Computed values

## WPtSe4 [Pmn21], on the lattice of WSnSe4
DFT (LDA) results
density of states N(E) averaged over approximately E_F ± 0.4 eV: 0.543 states/eV per atom

## Pd4Co2Si3 [Amm2], spins ferromagnetic
DFT-r2SCAN results
net magnetization: 0.22 μB per atom

## AlBN2 [Pmc21], +1% uniaxial strain along [100]
DFT-PBEsol results
average electron effective mass: 0.68 m₀

## Zr2Ta2TiSe10 [P3m1]
vdW-DF-cx results
density of states N(E) averaged over approximately E_F ± 0.4 eV: 0.378 states/eV per atom

## B4 ZnO
DFT (LDA) results
bulk modulus: 168 GPa
observed: bulk modulus = 144 GPa

## Na2SnCSbO7 [P21/m]
LAK results
remark: doubtful: it includes the strain energy of another functional's geometry
formation energy: -1.70 eV atom⁻¹

## FeIr3 [Pm-3m]
SevenNet-l3i5 (machine-learned potential) results
modulus of rigidity (Hill average): 140.0 GPa
E_Hill: 361.0 GPa
elastic stiffness constant C11: 406.7 GPa
elastic stiffness constant C12: 225.9 GPa
elastic stiffness constant C44: 187.6 GPa
ν_H: 0.290

## Ni2InSb [Pmn21], +3.6% shear strain between [001] and [010]
DFT-PBEsol results
strain energy per atom: 3.708 meV per atom
τ_shear: 1.992 GPa

## Mg4Ta2S9 [P-3c1]
MACE-MPA-0 (machine-learned potential) results
modulus of rigidity (Hill average): 15.99 GPa
E_Hill: 44.36 GPa
elastic stiffness constant C11: 98.24 GPa
elastic stiffness constant C12: 55.03 GPa
elastic stiffness constant C13: 41.69 GPa
elastic stiffness constant C33: 118.5 GPa

## In5NAs4 [R3m]
DFT-PBE results
mean atomic volume: 26.7 Å³ per atom

## polydymite (Ni3S4)
DFT-PBEsol results
lattice parameter along the a axis: 9.308 Å
density: 5.013 g/cm³
⟨d_NN⟩: 2.180 Å
observed: a = 9.48 Å, density = 4.7 g/cm³

## Hf3TiN2 [Amm2]
DFT-PBEsol results
mean atomic volume: 14.3 Å³ per atom

## SiC [P63/mmc], +2% uniaxial strain along [11-20], other dimensions held
DFT (LDA) results
theoretical band gap E_g: 0.00 eV
observed: unstrained SiC (6H): band gap = 3.0 eV (approximate value)

## TaCo3 [R-3m], +3% uniaxial strain along [0001]
DFT-PBE results
average strain perpendicular to the loading direction: -0.653 %

## FeCoSi4 [R-3m], at 15 GPa
DFT-PBEsol results
mean atomic volume: 11.9 Å³ per atom

## ordered Sn0.5Ge0.5Te [P4/mmm], +1% biaxial strain in the (100) plane
DFT-PBEsol results
c-axis lattice parameter: 6.184 Å
density: 6.405 g/cm³
⟨d_NN⟩: 3.060 Å
smallest first-neighbour distance of tin: 3.060 Å
first-shell Sn bond distance (max.): 3.092 Å
ε_zz (z normal to the (100) plane): -0.556 %

## FeCoNi2 [Pmma], +1.6% biaxial strain in the (001) plane
DFT-r2SCAN results
density of states N(E) averaged over approximately E_F ± 0.2 eV: 0.582 states/eV per atom
spin polarisation in the vicinity of the Fermi level: -57.07 %
maximum site-projected spin moment: 3.017 μ_B

## SrCoPt3As6 [C2/c]
DFT-PBE results
mean atomic volume: 19.3 Å³ per atom

## Be2LuN2Cl [P-6m2]
DFT-PBEsol results
remark: doubtful
m_h* (harmonic average over directions): 1.087 m₀

## ordered Mg0.5Zn0.5O [P3m1], +3.6% biaxial strain in the (0001) plane
DFT-PBE results
lattice parameter along the a axis: 3.419 Å
c-axis lattice parameter: 4.967 Å
density: 4.019 g/cm³
⟨d_NN⟩: 2.022 Å
smallest first-neighbour distance of magnesium: 2.020 Å
first-shell Mg bond distance (max.): 2.024 Å

## fcc Pd
DFT-PBE results
remark: doubtful: the average over energy may be far from the value at the Fermi level itself, and can even change the other way
density of states N(E) averaged over approximately E_F ± 0.4 eV: 1.679 states/eV per atom

## Pb3ZnS3Se [Pm]
DFT-r2SCAN results
average distance from the Pb site to its 4 nearest neighbors: 2.895 Å

## GeSb2S4 [I-4m2], at 4 GPa
DFT (LDA) results
mean atomic volume: 20.9 Å³ per atom

## Co3PbC [Pm-3m]
DFT-r2SCAN results
remark: doubtful
bulk modulus: 174 GPa

## LaGaO3 [Pm-3m]
DFT-PBE results
formation energy: -2.58 eV atom⁻¹

## Ag3P [Pmm2]
DFT (LDA) results
mean atomic volume: 16.0 Å³ per atom

## TiAu2 [I4/mmm]
DFT-PBE results
net magnetization: 0.11 μB per atom

## TaVO5 [P21/m], +2.4% shear strain between [100] and [010]
PBE+D3(BJ) results
remark: doubtful: the cell may not be fully relaxed
⟨d_NN⟩: 1.792 Å
first-shell O bond distance (max.): 2.112 Å

## Sn2CdSeTe2 [P3m1]
DFT-PBEsol results
formation energy: -0.32 eV atom⁻¹

## CoAg2Cu5 [P3m1], -2.25% uniaxial strain along [1-100], other dimensions held
DFT-PBE results
density of states N(E) averaged over approximately E_F ± 0.2 eV: 0.483 states/eV per atom
spin polarisation in the vicinity of the Fermi level: -35.48 %
maximum site-projected spin moment: 1.701 μ_B
strain energy per atom: 4.796 meV per atom
uniaxial stress σ (positive in tension): -4.987 GPa

## BaPbF2Cl2 [R-3m]
PET-MAD-S 1.6 (machine-learned potential) results
remark: without LO-TO splitting
maximum zone-center phonon frequency (no LO-TO splitting): 216 1/cm

## FePtPdNi [P2/m], +4.5% uniaxial strain along [100]
DFT-PBE results
theoretical band gap E_g: 0.00 eV